Simulation summary

Calculations on the aqueous half-reaction [Cu(C5H7O2)(H2O)4]⁺ + e⁻ ⇌ [Cu(C5H7O2)(H2O)] + 3 H2O (ligand, in any protonation state: acetylacetonate) with r2SCAN-D4/SMD//B3LYP-D4 with 12 explicit outer waters (remark: the method's mean absolute error on like measurements is 0.30 V) yield a standard reduction potential vs SHE of -0.26 V.

With r2SCAN-D4/SMD//B3LYP-D4 with no outer waters, we obtain for the aqueous half-reaction [SeO3(OH)]⁻ + 2 H⁺ + 2 e⁻ ⇌ [SeO2(OH)]⁻ + H2O (remark: the same calculation in ωB97M-V/SMD missed its lab check; the method's mean absolute error on like measurements is 0.26 V) a standard reduction potential vs SHE of 0.83 V.

With ωB97M-V/SMD//B3LYP-D4 with 12 explicit outer waters, we obtain for the aqueous half-reaction [CeF6]²⁻ + e⁻ ⇌ [CeF6]³⁻ (remark: the method's mean absolute error on like measurements is 0.19 V) a standard reduction potential vs SHE of 0.73 V.

With ωB97M-V/SMD//B3LYP-D4 with 12 explicit outer waters, we obtain for the aqueous half-reaction [PtCl2(OH)3(H2O)]⁻ + 2 H⁺ + 2 e⁻ ⇌ [PtCl2(OH)(H2O)]⁻ + 2 H2O (remark: the method's mean absolute error on like measurements is 0.19 V) a standard reduction potential vs SHE of 1.05 V.

Calculations on the aqueous half-reaction [Au(OH)(H2O)3]²⁺ + 2 e⁻ ⇌ [Au(OH)(H2O)] + 2 H2O with r2SCAN-D4/SMD//B3LYP-D4 with no outer waters and a literature proton hydration energy (remark: the same calculation in ωB97M-V/SMD missed its lab check; the method's mean absolute error on like measurements is 0.26 V) yield a standard reduction potential vs SHE of 1.47 V.

Calculations on the aqueous half-reaction [CrO3(OH)]⁻ + 2 H2O + 3 H⁺ + 3 e⁻ ⇌ [Cr(OH)4(H2O)2]⁻ with r2SCAN-D4/SMD//B3LYP-D4 with 12 explicit outer waters (remark: the method's mean absolute error on like measurements is 0.30 V) yield a standard reduction potential vs SHE of 0.69 V.

With ωB97M-V/C-PCM//B3LYP-D4 with no outer waters, we obtain for the aqueous half-reaction [Au(OH)2(H2O)2]⁺ + 2 H⁺ + 2 e⁻ ⇌ [Au(H2O)2]⁺ + 2 H2O (remark: the same calculation in ωB97M-V/SMD missed its lab check) a standard reduction potential vs SHE of 1.55 V.

With ωB97M-V/SMD//B3LYP-D4 with 12 explicit outer waters, we obtain for the 2-electron reduction of [AuCl(OH)(H2O)2]⁺ to [AuCl(OH)]⁻ and 2 H2O in aqueous solution (remark: the method's mean absolute error on like measurements is 0.19 V) a standard reduction potential vs SHE of 1.13 V.

Calculations on the aqueous half-reaction [Cu(C2H2O2S)(H2O)3] + e⁻ ⇌ [Cu(C2H2O2S)(H2O)2]⁻ + H2O (ligand, in any protonation state: thioglycolate) with ωB97M-V/SMD//B3LYP-D4 with 12 explicit outer waters (remark: the method's mean absolute error on like measurements is 0.19 V) yield a standard reduction potential vs SHE of 0.07 V.

Calculations on the aqueous half-reaction [Cu(C4H4NO2)(H2O)4]⁺ + e⁻ ⇌ [Cu(C4H4NO2)(H2O)] + 3 H2O (ligand, in any protonation state: succinimidate) with r2SCAN-D4/SMD//B3LYP-D4 with no outer waters and a literature proton hydration energy (remark: the same calculation in ωB97M-V/SMD missed its lab check; the method's mean absolute error on like measurements is 0.26 V) yield a standard reduction potential vs SHE of 0.19 V.

Calculations on the aqueous half-reaction [Co(NH3)2(H2O)4]³⁺ + e⁻ ⇌ [Co(NH3)2(H2O)4]²⁺ with r2SCAN-D4/SMD//B3LYP-D4 with 12 explicit outer waters (remark: the method's mean absolute error on like measurements is 0.30 V) yield a standard reduction potential vs SHE of 0.65 V.

Calculations on the aqueous half-reaction [Co(C4H4O6)(H2O)4]⁺ + e⁻ ⇌ [Co(C4H4O6)(H2O)3] + H2O (ligand, in any protonation state: L-tartrate) with LC-ωPBE-D3(BJ)/SMD//B3LYP-D4 with no outer waters and a literature proton hydration energy (remark: the same calculation in ωB97M-V/SMD missed its lab check; the method's mean absolute error on like measurements is 0.44 V) yield a standard reduction potential vs SHE of 1.75 V.

With ωB97M-V/SMD//B3LYP-D4 with 12 explicit outer waters, we obtain for the aqueous half-reaction [Cu(C6H5N3)(H2O)5]²⁺ + e⁻ ⇌ [Cu(C6H5N3)(H2O)2]⁺ + 3 H2O (ligand, in any protonation state: benzotriazole) (remark: the method's mean absolute error on like measurements is 0.19 V) a standard reduction potential vs SHE of 0.30 V.

With r2SCAN-D4/SMD//B3LYP-D4 with no outer waters and a literature proton hydration energy, we obtain for the aqueous half-reaction [Sn(OH)2(H2O)4]²⁺ + 2 e⁻ ⇌ [Sn(OH)2(H2O)] + 3 H2O (remark: the same calculation in ωB97M-V/SMD missed its lab check; the method's mean absolute error on like measurements is 0.26 V) a standard reduction potential vs SHE of 0.38 V.

With PBE0-D3(BJ)/SMD//B3LYP-D4 with 12 explicit outer waters, we obtain for the aqueous [SbF2(OH)4]⁻/[SbF2(OH)2]⁻ redox couple (reduction consumes 2 H⁺ and 2 e⁻ and releases 2 H2O) (remark: the method's mean absolute error on like measurements is 0.19 V) a standard reduction potential vs SHE of 0.56 V.

Calculations on the aqueous [SnF(OH)4(H2O)]⁻/[SnF(OH)2]⁻ redox couple (reduction consumes 2 H⁺ and 2 e⁻ and releases 3 H2O) with ωB97M-V/C-PCM//B3LYP-D4 with no outer waters (remark: the same calculation in ωB97M-V/SMD missed its lab check) yield a standard reduction potential vs SHE of 0.26 V.